DFT results

Task: estimate the DFT-r2SCAN result for a (10-2)-oriented Ag5GeO4 surface (P21/c).
Answer: IP 5.79 eV

Q: What does r²SCAN+rVV10 give for Ca4MgN (Cmcm) (remark: the magnetic order is undecided)?
A: The magnetic moment per atom is 0.05 Bohr magnetons per atom.

Task: estimate the r²SCAN+rVV10 result for Ge4(CO3)Br6·H2O (P21/m).
Answer: magnetic moment per atom 0.00 Bohr magnetons per atom

Q: What does DFT-r2SCAN give for a (301)-oriented Zr3Sn2 surface (P4/mbm)?
A: The workfunction is 4.05 eV.

Task: estimate the r²SCAN, against HSE06's band edges result for titanium at the tantalum position in calciotantite (CaTa4O11).
Answer: EC − ED 3.66 eV, acceptor CTL w.r.t. VBM 1.45 eV and min(ET − EV, EC − ET) for the deepest defect level 1.45 eV

Q: What does r²SCANh give for Y18AgCu5Si6S42 (R3)?
A: The calculated band gap is 2.69 eV.

Q: What does DFT-r2SCAN give for NbO (Fm-3m)?
A: The calculated band gap is 0.00 eV.
Experimentally, NbO (phase not stated) has a band gap of 0 eV (a metal, no gap).

Q: What does DFT-PBEsol give for Ta2V3Si (P63/mmc)?
A: The B0 is 212 GPa.

Q: What does DFT-r2SCAN give for a (110)-oriented full-Heusler Ni2TiIn surface?
A: The F adsorption energy (r2SCAN) is -1.869 eV.

Q: What does DFT-r2SCAN give for the (311) surface of TcPdAl2 (P4/mmm)?
A: The workfunction is 4.50 eV.

Task: estimate the DFT-r2SCAN result for Mg2CdTeO6 (R3).
Answer: formation energy -2.00 eV per atom

Q: What does DFT-r2SCAN give for Sr5BeNb36O96 (Pm)?
A: The cell volume per atom is 13.0 Å³/atom.

Task: estimate the DFT-r2SCAN result for ZrMoN2 (P63/mmc).
Answer: formation energy -1.02 eV per atom

Task: estimate the DFT-r2SCAN result for Th4Ge3N2 (C2/m).
Answer: formation energy -1.24 eV per atom

Task: estimate the DFT-r2SCAN result for the nickel interstitial in Hf2Zr2O (P4/mmm).
Answer: relaxation volume of one Ni interstitial 14.5 Å³ and change in total magnetization of the cell upon insertion of one Ni atom 0.00 μB

Task: estimate the DFT-r2SCAN result for a (01-12)-oriented RhPt surface (R-3m).
Answer: surface energy 1.92 J/m^2